RPBE//r²SCAN+rVV10 gives the removal of one surface atom as CuF(g) on bare Cu(100) following fluorine adsorption, 11.8 × 10¹⁴ cm⁻² F added (1.01 nm^2 surface supercell) (remark: not checked against measurements; a rebuilt layer, which a real surface needn't reach; an upper bound) a removal energy at the easiest site found, with any ligands taken from the surface of 1.92 eV. RPBE//r²SCAN+rVV10 predicts that the removal of one surface atom as Ag(g) on bare Ag(111) following sulfur adsorption, 3.5 × 10¹⁴ cm⁻² S added (0.86 nm^2 surface supercell) (remark: not checked against measurements; an upper bound) has a removal energy at the easiest site found, with any ligands taken from the surface of 2.08 eV. RPBE//r²SCAN+rVV10 predicts that the removal of one surface atom as AlI(g) on bare Al(100) following iodine adsorption, 6.3 × 10¹⁴ cm⁻² I added (1.27 nm^2 surface supercell) (remark: not checked against measurements; a rebuilt layer, which a real surface needn't reach; an upper bound) has a removal energy at the easiest site found, with any ligands taken from the surface of 1.47 eV. r²SCAN+rVV10 predicts that the removal of one surface atom as SiBr(g) on initially clean Si(111)-(2×2) adatom–rest-atom surface after adsorption of 2.6 Br atoms per nm² (1.53 nm^2 surface supercell) (remark: not checked against measurements; an upper bound) has a removal energy at the easiest site found, with any ligands taken from the surface of 4.41 eV. r²SCAN+rVV10 predicts that the removal of one surface atom as H2O(g) on hydroxylated α-Al2O3(1-102), with 4.1 terminal OH and 4.1 bridging OH per nm², after adsorbing 3.3 HCl per nm² (1.22 nm^2 surface supercell) (remark: not checked against measurements; an upper bound; the starting surface has a lower form) has a removal energy at the easiest site found, with any ligands taken from the surface of 1.68 eV. r²SCAN+rVV10 gives the removal of one surface atom as SiF4(g) on β-Si3N4(0001) with 6.0 NH2 and 6.0 NH per nm², after adsorbing 5.3 HF per nm² (1.50 nm² cell) (remark: not checked against measurements; an upper bound) a removal energy at the easiest site found, with any ligands taken from the surface of 7.15 eV. r²SCAN+rVV10 predicts that the removal of one surface atom as ZrCl3(g) on initially bare ZrN(100), after adsorbing 14.3 Cl per nm² (0.84 nm² cell) (remark: not checked against measurements; a rebuilt layer, which a real surface needn't reach; an upper bound; its electronic state is in doubt; the slab may be too thin; this coverage is unstable against its neighbours, or a lower structure was missed) has a removal energy at the easiest site found, with any ligands taken from the surface of 2.78 eV. r²SCAN+rVV10 predicts that the removal of one surface atom as TiF4(g) on fluorinated anatase TiO$_2$(001) carrying 4.7 atop F per square nanometre, after uptake of 4.7 HF per square nanometre (1.28 nm^2 surface supercell) (remark: not checked against measurements; a rebuilt layer, which a real surface needn't reach; an upper bound) has a removal energy at the easiest site found, with any ligands taken from the surface of 2.65 eV. RPBE//r²SCAN+rVV10 predicts that the removal of one surface atom as SiF4(g) on (0001)-oriented α-quartz SiO$_2$ taken from a bare surface of siloxane bridges to a loading of 2.8 adsorbed HF per nm² (1.44 nm^2 surface supercell) (remark: not checked against measurements; a rebuilt layer, which a real surface needn't reach; an upper bound) has a removal energy at the easiest site found, with any ligands taken from the surface of 5.57 eV. rev-vdW-DF2//r²SCAN+rVV10 gives the removal of one surface atom as NbO2(g) on initially bare NbN(100) in which 10.3 N per nm² have been substituted by O (0.78 nm^2 surface supercell) (remark: not checked against measurements; a rebuilt layer, which a real surface needn't reach; an upper bound) a removal energy at the easiest site found, with any ligands taken from the surface of 6.02 eV. r²SCAN+rVV10 predicts that the removal of one surface atom as GeBr(g) on Br-exchanged Ge(100)-(2×1):H (one H per dimer atom) with 1.6 H per nm² converted to Br (1.28 nm^2 surface supercell) (remark: not checked against measurements; an upper bound) has a removal energy at the easiest site found, with any ligands taken from the surface of 5.16 eV. rev-vdW-DF2//r²SCAN+rVV10 gives the removal of one surface atom as NbI2(g) on bare Nb(110) following iodine adsorption, 13.0 × 10¹⁴ cm⁻² I added (0.92 nm^2 surface supercell) (remark: not checked against measurements; a rebuilt layer, which a real surface needn't reach; an upper bound) a removal energy at the easiest site found, with any ligands taken from the surface of 3.98 eV. rev-vdW-DF2//r²SCAN+rVV10 gives the removal of one surface atom as Co(g) on initially bare CoSi2(111), ending in a Si-Co-Si trilayer, after adsorbing 16.4 N per nm² (1.10 nm² cell) (remark: not checked against measurements; a rebuilt layer, which a real surface needn't reach; an upper bound; r2SCAN+rVV10's magnetism here may be an artefact) a removal energy at the easiest site found, with any ligands taken from the surface of 5.30 eV. rev-vdW-DF2//r²SCAN+rVV10 gives the removal of one surface atom as InO(g) on initially clean InP(110) after adsorption of 2.0 O atoms per nm² (1.47 nm^2 surface supercell) (remark: not checked against measurements; a rebuilt layer, which a real surface needn't reach; an upper bound) a removal energy at the easiest site found, with any ligands taken from the surface of 6.69 eV. r²SCAN+rVV10 gives the removal of one surface atom as AlBr3(g) on AlN(10$\bar{1}$0) terminated by one NH$_2$ per top Al and one H per top N, after NH$_2$→Br substitution of 6.5 per nm² (0.93 nm^2 surface supercell) (remark: not checked against measurements; an upper bound) a removal energy at the easiest site found, with any ligands taken from the surface of 4.64 eV. r²SCAN+rVV10 predicts that the removal of one surface atom as AuCl(g) on bare Au(111) following chlorine adsorption, 3.4 × 10¹⁴ cm⁻² Cl added (0.87 nm^2 surface supercell) (remark: not checked against measurements; an upper bound) has a removal energy at the easiest site found, with any ligands taken from the surface of 3.79 eV. r²SCAN+rVV10 gives the removal of one surface atom as CF4(g) on initially unpassivated 4H-SiC(11$\bar{2}$0) with 22.4 nm⁻² adsorbed F (1.07 nm^2 surface supercell) (remark: not checked against measurements; a rebuilt layer, which a real surface needn't reach; an upper bound) a removal energy at the easiest site found, with any ligands taken from the surface of 8.80 eV. r²SCAN+rVV10 gives the removal of one surface atom as CCl(g) on diamond (100) surface, initially bare with (2×1) symmetric dimers, with 7.9 × 10¹⁴ Cl atoms/cm² adsorbed (1.01 nm^2 surface supercell) (remark: not checked against measurements; an upper bound; its electronic state is in doubt; r2SCAN+rVV10's magnetism here may be an artefact) a removal energy at the easiest site found, with any ligands taken from the surface of 7.94 eV. r²SCAN+rVV10 gives the removal of one surface atom as Ir(g) on bare Ir(100) following nitrogen adsorption, 0.9 × 10¹⁴ cm⁻² N added (1.18 nm^2 surface supercell) (remark: not checked against measurements; an upper bound) a removal energy at the easiest site found, with any ligands taken from the surface of 7.95 eV. RPBE//r²SCAN+rVV10 predicts that the removal of one surface atom as GaF(g) on initially clean GaAs(110) after adsorption of 4.4 F atoms per nm² (1.35 nm^2 surface supercell) (remark: not checked against measurements; a rebuilt layer, which a real surface needn't reach; an upper bound) has a removal energy at the easiest site found, with any ligands taken from the surface of 1.97 eV. RPBE//r²SCAN+rVV10 predicts that the removal of one surface atom as NH3(g) on initially clean GaN(10$\bar{1}$0) after adsorption of 8.1 H atoms per nm² (0.99 nm^2 surface supercell) (remark: not checked against measurements; an upper bound) has a removal energy at the easiest site found, with any ligands taken from the surface of 2.52 eV.